DFT results

centrosymmetric orthorhombic (Pbcn) HfO2 with Y dopants on 12.5% and W dopants on 6.25% of the metal sites, σ = 0, single SQS configuration, Hf26Y4W2O64; DFT-r2SCAN (remark: not checked against measurements); relative energy with respect to the ferroelectric Pca2_1 phase 14.4 meV per formula unit
monoclinic (P21/c) ZrO2 with La on 6.25% of the cation sites and H on 3.12% of the anion sites, stress-free, one quasi-random Zr30La2O62H2 cell; r2SCAN+rVV10 (remark: not checked against measurements); relative energy with respect to the ferroelectric Pca2_1 phase -8.0 meV per formula unit